At the DFT-r2SCAN level, rock-salt LaO (Fm-3m) shows a shear modulus of 66 GPa and a Young's modulus of 170 GPa.
According to r²SCAN+rVV10, chalcopyrite BeGeN₂ (temperature: 300) has a lattice thermal conductivity in its best direction at 300 K by the Boltzmann equation in r2SCAN of 92.16 W/(m K), a mean lattice thermal conductivity with one isotope of each element at 300 K by the Boltzmann equation in r2SCAN of 100.18 W/(m K), a share of the heat-carrying phonons' scattering that is by four-phonon collisions at 300 K by the Boltzmann equation in r2SCAN of 1.0 %, a free path beyond which half of the heat is carried at 300 K by the Boltzmann equation in r2SCAN of 274.4 nm, a lattice thermal conductivity along a at 300 K by the Boltzmann equation in r2SCAN of 77.25 W/(m K) and a lattice thermal conductivity along b at 300 K by the Boltzmann equation in r2SCAN of 77.25 W/(m K).